Relaxed structures from a DFT study of Fe on Al's site at the As core of the 30° Shockley partial in AlAs (F-43m)

They can include metastable forms and reference structures, such as a clean host or a free molecule. Learned potentials proposed many of the starting structures, and made any amorphous part.

The defect in the dipole's cell (Al287As288Fe, net moment 5 μB), relaxed in r2SCAN:
576
Lattice="21.4726 -19.6914 0.9582 20.3661 19.6914 -0.876 0 0 16.0645" pbc="T T T"
As 12.513 9.42 -0.377
Al 14.85 10.231 -0.254
Al 28.77 10.245 -0.312
As 17.217 6.142 -0.206
As 24.187 6.132 -0.176
Al 26.5 6.946 -0.231
Al 19.542 6.952 -0.173
As 19.513 9.409 -0.186
As 26.465 9.404 -0.233
Al 21.834 10.223 -0.181
As 14.877 12.694 -0.228
Al 17.21 13.511 -0.153
Al 24.148 13.498 -0.175
Al 24.258 3.674 -0.12
As 21.834 12.682 -0.145
As 17.276 15.97 -0.063
As 24.171 15.957 -0.098
Al 15.24 0.416 0.037
Al 22.068 0.399 0.027
Al 19.609 16.806 -0.04
As 12.995 -0.462 0.125
Al 26.909 -2.861 0.222
Al 13.017 -2.927 0.278
As 29.342 -6.951 0.382
As 31.692 -3.597 0.37
Fe 10.734 -6.331 0.452
Al 31.671 -6.081 0.473
As 10.789 -3.934 0.475
As 8.407 -7.002 0.608
Al 6.103 -2.902 0.713
Al 34.047 -2.818 0.827
As 6.152 -0.429 0.852
Al 3.912 0.444 0.959
As 41.281 -0.422 1.065
Al 38.98 0.411 1.13
As 34.212 -0.374 1.225
As 4.237 2.887 1.207
Al 6.598 3.685 1.272
As 6.655 6.146 1.373
Al 34.545 3.751 1.476
As 34.584 6.201 1.511
As 32.237 3.022 1.634
Al 9 6.937 1.554
Al 11.347 10.268 1.609
As 11.439 2.816 1.664
As 13.706 6.139 1.708
Al 29.954 7.01 1.657
As 29.937 9.457 1.677
As 9.601 -0.627 1.756
Al 13.763 3.68 1.783
Al 27.724 3.682 1.827
As 20.707 6.133 1.842
As 27.663 6.144 1.77
Al 23.025 6.946 1.832
Al 16.039 6.955 1.789
As 16.022 9.415 1.766
As 22.991 9.404 1.823
Al 18.35 10.229 1.82
Al 25.306 10.216 1.783
As 25.289 12.672 1.82
As 30.08 -0.429 1.918
As 18.457 2.861 1.891
As 25.42 2.858 1.893
Al 20.777 3.676 1.902
As 18.364 12.689 1.857
Al 20.687 13.509 1.874
Al 23.059 16.803 1.938
As 23.255 -0.422 2.037
Al 25.562 0.402 2.003
As 20.74 15.97 1.96
As 16.305 -0.414 2.101
Al 11.787 0.401 2.053
Al 18.609 0.409 2.053
As 18.76 -16.817 2.208
Al 21.075 -15.986 2.17
As 21.143 -13.526 2.246
Al 21.139 -6.148 2.249
As 21.08 -3.691 2.179
Al 16.438 -2.871 2.208
Al 23.398 -2.876 2.182
Al 16.526 -12.689 2.307
Al 23.466 -12.707 2.255
As 16.531 -10.233 2.331
As 23.491 -10.246 2.282
Al 18.844 -9.421 2.285
Al 25.819 -9.431 2.325
As 18.822 -6.964 2.266
As 25.812 -6.97 2.296
Al 14.173 -6.163 2.342
As 14.139 -3.705 2.308
As 28.098 -3.689 2.271
Al 30.422 -2.83 2.306
Al 32.213 0.669 2.302
Al 28.14 -6.147 2.366
Al 9.566 -3.031 2.396
As 30.496 -10.276 2.468
Al 11.888 -9.438 2.457
As 11.862 -6.983 2.485
As 32.84 -6.945 2.513
Al 7.229 -6.21 2.618
Al 35.184 -6.157 2.728
As 7.253 -3.758 2.671
Al 7.504 0.41 2.738
As 35.241 -3.697 2.816
Al 37.595 -2.885 2.911
As 2.844 -0.423 2.975
Al 0.551 0.42 3.034
As 37.819 -0.43 3.115
Al 35.517 0.375 3.215
As 7.821 2.822 3.266
As 35.665 2.858 3.444
Al 33.43 7 3.537
Al 10.188 3.593 3.606
As 10.182 6.076 3.59
As 12.513 9.418 3.64
Al 31.143 3.825 3.675
As 31.101 6.259 3.662
Al 12.511 6.942 3.694
Al 28.778 10.246 3.7
As 14.943 2.857 3.831
As 28.888 2.86 3.824
As 17.211 6.134 3.812
As 24.191 6.135 3.838
Al 19.538 6.949 3.844
Al 26.503 6.957 3.782
As 19.515 9.408 3.83
As 26.47 9.414 3.781
Al 14.848 10.235 3.763
Al 21.836 10.226 3.836
As 14.869 12.701 3.791
Al 24.159 13.509 3.844
As 21.948 2.857 3.919
Al 17.276 3.676 3.881
Al 24.257 3.677 3.893
As 21.843 12.687 3.872
Al 17.202 13.512 3.867
As 24.218 15.974 3.916
As 26.689 -0.422 4.045
Al 22.094 0.402 4.034
Al 28.993 0.381 3.963
As 17.259 15.972 3.962
Al 19.589 16.804 3.98
As 19.795 -0.419 4.053
Al 15.084 0.409 4.076
As 22.223 -16.81 4.172
Al 17.601 -15.994 4.23
Al 24.553 -15.982 4.181
As 17.607 -3.696 4.212
As 24.575 -3.697 4.212
Al 19.914 -2.874 4.179
Al 26.898 -2.869 4.246
As 12.747 -0.428 4.191
As 17.668 -13.528 4.3
As 24.627 -13.522 4.266
Al 19.983 -12.706 4.262
Al 26.961 -12.708 4.329
As 20.001 -10.244 4.29
As 26.996 -10.242 4.346
Al 15.373 -9.427 4.349
Al 22.321 -9.427 4.286
As 15.349 -6.973 4.336
As 22.306 -6.968 4.266
Al 17.66 -6.152 4.275
Al 24.631 -6.154 4.29
Al 12.957 -2.883 4.301
As 13.065 -10.246 4.436
As 29.346 -6.946 4.398
As 31.707 -3.588 4.381
Al 29.331 -9.423 4.451
Al 10.686 -6.148 4.492
Al 31.676 -6.076 4.487
As 10.645 -3.658 4.504
As 8.391 -6.992 4.611
Al 6.174 -2.899 4.725
Al 34.085 -2.849 4.83
As 6.437 -0.433 4.818
Al 4.096 0.413 4.944
Al 32.283 0.668 4.891
As 41.214 -0.423 5.095
Al 38.918 0.414 5.166
As 4.268 2.87 5.214
As 34.423 -0.441 5.26
Al 6.615 3.676 5.271
As 6.664 6.141 5.377
Al 34.568 3.756 5.476
As 34.592 6.206 5.528
Al 9.004 6.937 5.563
Al 11.347 10.27 5.623
As 11.396 2.79 5.705
As 32.28 3 5.654
As 13.694 6.122 5.728
Al 29.949 7.016 5.687
As 29.935 9.46 5.697
Al 13.74 3.656 5.809
Al 27.714 3.685 5.816
As 27.658 6.146 5.783
Al 16.031 6.946 5.805
Al 23.027 6.945 5.847
As 16.018 9.408 5.78
As 22.991 9.402 5.839
Al 18.348 10.225 5.835
Al 25.306 10.212 5.8
As 25.292 12.668 5.839
As 18.463 2.861 5.904
As 25.412 2.858 5.906
Al 20.781 3.676 5.917
As 20.709 6.132 5.857
As 18.366 12.685 5.869
Al 20.688 13.509 5.887
Al 23.065 16.809 5.939
As 30.277 -0.363 5.961
Al 18.623 0.408 6.036
Al 25.529 0.401 6.034
As 20.746 15.97 5.966
As 16.326 -0.421 6.053
As 23.231 -0.425 6.065
As 18.745 -16.815 6.225
Al 21.063 -15.985 6.188
As 21.076 -3.693 6.202
Al 16.439 -2.877 6.208
Al 23.393 -2.878 6.202
As 21.139 -13.524 6.263
Al 16.532 -12.686 6.322
Al 23.461 -12.699 6.272
As 23.492 -10.239 6.297
Al 18.844 -9.42 6.303
Al 25.821 -9.423 6.343
As 18.819 -6.963 6.287
As 25.821 -6.961 6.312
Al 14.183 -6.172 6.347
Al 21.137 -6.15 6.268
As 14.141 -3.714 6.285
As 28.124 -3.667 6.283
Al 30.452 -2.793 6.318
Al 11.656 0.391 6.273
As 16.531 -10.23 6.352
Al 11.892 -9.456 6.447
As 11.881 -7.009 6.445
Al 28.151 -6.132 6.381
As 30.497 -10.277 6.481
As 32.837 -6.943 6.53
Al 7.233 -6.219 6.644
Al 9.535 -3.012 6.636
As 7.231 -3.772 6.726
Al 35.18 -6.155 6.755
As 35.228 -3.694 6.858
Al 37.579 -2.877 6.939
As 2.872 -0.415 6.92
Al 0.573 0.42 7.002
Al 7.368 0.441 6.961
As 37.768 -0.418 7.175
As 9.54 -0.605 7.257
Al 35.467 0.436 7.304
As 7.781 2.861 7.304
As 35.664 2.896 7.473
Al 10.166 3.612 7.636
As 10.174 6.09 7.609
Al 33.426 7.004 7.554
Al 31.122 3.76 7.666
As 31.111 6.212 7.668
Al 12.508 6.946 7.71
As 12.513 9.421 7.655
Al 28.769 10.235 7.72
As 14.966 2.86 7.844
As 28.854 2.884 7.83
As 17.217 6.142 7.827
Al 26.498 6.945 7.801
As 19.514 9.41 7.846
As 26.465 9.402 7.799
Al 14.851 10.231 7.778
As 14.877 12.694 7.805
Al 29.029 0.434 7.913
As 21.946 2.855 7.938
Al 17.287 3.688 7.893
Al 24.257 3.674 7.912
As 24.186 6.131 7.856
Al 19.543 6.952 7.859
Al 21.835 10.223 7.851
As 21.835 12.682 7.888
Al 17.21 13.511 7.88
Al 24.148 13.498 7.859
As 24.171 15.957 7.935
As 26.727 -0.412 8.032
As 17.276 15.971 7.969
Al 19.609 16.806 7.993
As 19.758 -0.416 8.078
Al 15.239 0.417 8.069
Al 22.068 0.399 8.059
As 22.229 -16.811 8.178
Al 24.56 -15.984 8.184
As 17.59 -3.69 8.23
As 24.584 -3.691 8.226
Al 19.901 -2.872 8.196
As 12.994 -0.46 8.158
Al 17.607 -15.987 8.254
As 17.67 -13.524 8.318
As 24.63 -13.524 8.273
Al 19.984 -12.703 8.281
Al 26.965 -12.717 8.339
As 20.004 -10.242 8.306
Al 22.324 -9.425 8.304
As 22.312 -6.966 8.281
Al 17.651 -6.148 8.294
Al 24.636 -6.149 8.304
Al 13.015 -2.924 8.312
Al 26.909 -2.862 8.255
As 26.997 -10.25 8.36
Al 15.363 -9.424 8.368
As 15.338 -6.966 8.358
As 29.342 -6.951 8.414
As 31.693 -3.597 8.402
As 13.048 -10.231 8.457
Al 29.33 -9.427 8.466
Al 10.742 -6.309 8.497
Al 31.671 -6.081 8.506
As 10.779 -3.897 8.504
As 8.4 -7.014 8.628
Al 6.103 -2.901 8.746
Al 34.047 -2.818 8.859
As 6.151 -0.427 8.884
Al 3.911 0.445 8.991
As 41.281 -0.422 9.098
Al 38.98 0.411 9.162
As 4.237 2.888 9.24
As 34.212 -0.374 9.258
Al 6.596 3.688 9.305
As 6.654 6.149 9.405
Al 34.545 3.751 9.509
As 34.584 6.201 9.545
Al 9 6.938 9.586
Al 11.347 10.268 9.641
As 11.441 2.82 9.697
As 32.237 3.022 9.667
As 13.707 6.141 9.74
Al 29.955 7.008 9.69
As 29.938 9.454 9.71
As 9.598 -0.615 9.79
Al 13.764 3.682 9.815
As 27.663 6.143 9.802
Al 16.039 6.956 9.822
As 16.022 9.416 9.799
Al 25.308 10.217 9.816
As 25.3 12.674 9.849
As 18.458 2.862 9.923
As 25.42 2.858 9.925
Al 20.777 3.676 9.935
Al 27.724 3.681 9.86
As 20.707 6.133 9.875
Al 23.025 6.947 9.865
As 22.993 9.405 9.855
Al 18.351 10.23 9.853
As 18.365 12.69 9.89
Al 20.688 13.509 9.907
As 30.081 -0.429 9.951
Al 25.562 0.401 10.035
As 20.741 15.97 9.993
Al 23.061 16.804 9.971
As 16.305 -0.415 10.132
As 23.255 -0.422 10.069
Al 11.787 0.405 10.086
Al 18.609 0.409 10.085
As 18.76 -16.816 10.24
Al 21.074 -15.986 10.202
As 21.08 -3.691 10.211
Al 16.439 -2.872 10.241
Al 23.398 -2.876 10.214
As 21.143 -13.526 10.279
Al 16.526 -12.69 10.339
Al 23.466 -12.707 10.287
As 23.491 -10.246 10.314
Al 18.844 -9.421 10.317
As 18.824 -6.964 10.297
As 25.812 -6.97 10.328
Al 21.14 -6.148 10.281
As 14.14 -3.707 10.339
As 28.098 -3.689 10.303
Al 30.422 -2.83 10.339
Al 32.213 0.669 10.334
As 16.531 -10.234 10.363
Al 25.819 -9.431 10.357
Al 14.181 -6.166 10.38
Al 28.14 -6.147 10.398
Al 9.565 -3.016 10.431
As 30.496 -10.276 10.5
Al 11.894 -9.452 10.496
As 11.881 -7.004 10.525
As 32.84 -6.944 10.545
Al 7.241 -6.207 10.65
As 7.255 -3.756 10.703
Al 35.184 -6.157 10.76
As 35.241 -3.696 10.848
Al 7.502 0.415 10.77
Al 37.594 -2.884 10.943
As 2.844 -0.423 11.008
As 37.82 -0.43 11.147
Al 0.552 0.42 11.066
Al 35.517 0.375 11.247
As 7.819 2.825 11.298
As 35.665 2.857 11.477
Al 10.188 3.593 11.638
As 10.182 6.077 11.623
Al 33.431 6.998 11.574
Al 31.143 3.825 11.708
As 31.102 6.259 11.696
Al 12.511 6.942 11.726
As 12.513 9.418 11.673
Al 28.78 10.246 11.733
As 17.212 6.134 11.844
Al 26.503 6.957 11.814
As 26.472 9.415 11.813
Al 14.848 10.236 11.796
As 14.869 12.701 11.823
As 14.944 2.858 11.863
As 28.888 2.86 11.857
Al 17.277 3.676 11.913
Al 24.257 3.677 11.926
As 24.192 6.135 11.87
Al 19.539 6.949 11.877
As 19.516 9.409 11.862
Al 21.838 10.226 11.868
As 21.847 12.688 11.903
Al 17.202 13.512 11.899
Al 24.165 13.509 11.873
As 24.22 15.974 11.949
Al 28.993 0.381 11.996
As 21.948 2.858 11.951
As 17.259 15.972 11.994
Al 19.589 16.804 12.012
As 19.795 -0.419 12.085
As 26.689 -0.422 12.077
Al 15.084 0.41 12.108
Al 22.095 0.403 12.066
As 22.223 -16.81 12.204
Al 24.553 -15.982 12.213
As 17.609 -3.695 12.244
As 24.575 -3.697 12.245
Al 19.915 -2.874 12.211
As 12.748 -0.428 12.221
Al 17.601 -15.994 12.263
As 17.668 -13.528 12.332
As 24.627 -13.522 12.298
Al 19.983 -12.706 12.295
As 20.001 -10.244 12.322
Al 22.321 -9.427 12.319
As 22.306 -6.967 12.298
Al 17.666 -6.152 12.308
Al 24.631 -6.154 12.322
Al 12.959 -2.883 12.332
Al 26.898 -2.869 12.278
Al 26.96 -12.707 12.363
As 26.996 -10.242 12.379
Al 15.375 -9.428 12.383
As 15.36 -6.975 12.368
As 29.346 -6.946 12.43
As 31.707 -3.588 12.414
As 13.068 -10.249 12.476
Al 29.331 -9.422 12.484
Al 10.693 -6.151 12.52
Al 31.676 -6.076 12.519
As 10.648 -3.66 12.534
As 8.397 -6.992 12.645
Al 6.178 -2.9 12.758
Al 34.085 -2.849 12.862
As 6.438 -0.434 12.85
Al 32.283 0.668 12.924
Al 4.096 0.413 12.978
As 41.215 -0.423 13.128
Al 38.918 0.414 13.198
As 4.268 2.87 13.247
As 34.423 -0.442 13.292
Al 6.615 3.676 13.305
As 6.664 6.14 13.41
Al 34.568 3.756 13.509
As 34.593 6.205 13.563
Al 9.004 6.937 13.595
As 11.396 2.788 13.738
As 32.28 3 13.687
Al 29.949 7.021 13.72
As 29.936 9.466 13.731
Al 11.346 10.27 13.656
Al 13.74 3.655 13.841
Al 27.715 3.687 13.849
As 13.694 6.121 13.761
As 27.659 6.148 13.815
Al 16.03 6.946 13.837
As 16.018 9.408 13.812
Al 25.307 10.213 13.832
As 18.464 2.862 13.936
As 25.413 2.859 13.938
Al 20.781 3.676 13.95
As 20.709 6.133 13.89
Al 23.027 6.945 13.879
As 22.992 9.402 13.871
Al 18.348 10.225 13.867
As 18.366 12.685 13.901
As 25.294 12.668 13.871
Al 20.689 13.508 13.918
As 30.277 -0.363 13.993
As 20.747 15.97 13.998
Al 23.065 16.808 13.971
As 16.326 -0.421 14.085
As 23.232 -0.424 14.098
Al 18.624 0.409 14.068
Al 25.529 0.402 14.066
Al 21.063 -15.984 14.22
As 21.077 -3.693 14.234
Al 16.44 -2.876 14.24
Al 23.393 -2.878 14.234
As 18.745 -16.815 14.258
As 21.139 -13.524 14.296
Al 23.461 -12.699 14.304
As 23.492 -10.239 14.33
Al 18.845 -9.42 14.336
As 18.822 -6.963 14.321
As 25.82 -6.961 14.344
Al 21.138 -6.15 14.301
As 14.143 -3.714 14.315
As 28.124 -3.667 14.315
Al 11.657 0.388 14.304
Al 16.532 -12.686 14.356
As 16.532 -10.231 14.385
Al 25.821 -9.423 14.376
Al 14.189 -6.172 14.374
Al 28.151 -6.132 14.414
Al 30.452 -2.793 14.351
As 30.497 -10.277 14.514
Al 11.892 -9.442 14.484
As 11.885 -6.99 14.482
As 32.837 -6.943 14.562
Al 7.239 -6.221 14.681
Al 9.543 -3.028 14.672
Al 35.18 -6.156 14.787
As 7.234 -3.774 14.76
As 35.227 -3.694 14.89
Al 37.579 -2.877 14.971
As 2.872 -0.415 14.953
Al 0.573 0.42 15.035
Al 7.371 0.434 14.993
As 37.769 -0.419 15.207
As 9.543 -0.617 15.29
Al 35.467 0.435 15.336
As 7.782 2.856 15.336
As 35.664 2.894 15.505
As 10.174 6.089 15.641
Al 33.425 7.008 15.587
Al 10.166 3.61 15.668
Al 31.122 3.762 15.698
As 31.111 6.214 15.7
Al 12.508 6.945 15.742
Al 29.029 0.435 15.946
As 14.965 2.859 15.876
As 28.854 2.885 15.862
Al 17.286 3.687 15.925
As 21.946 2.855 15.97
As 19.759 -0.416 16.11
As 26.727 -0.412 16.064
As 22.229 -16.811 16.211
Al 24.56 -15.984 16.217
Al 19.901 -2.872 16.228
Al 17.607 -15.987 16.287
As 24.63 -13.524 16.305
Al 19.985 -12.703 16.313
As 20.005 -10.242 16.339
Al 22.325 -9.425 16.336
As 22.312 -6.965 16.314
Al 17.65 -6.149 16.327
Al 24.636 -6.149 16.337
As 17.59 -3.69 16.263
As 24.585 -3.691 16.258
As 17.671 -13.524 16.351
Al 26.966 -12.718 16.372
As 26.997 -10.25 16.392
Al 15.363 -9.423 16.401
As 15.337 -6.965 16.39
As 13.048 -10.227 16.489
Al 29.33 -9.427 16.498
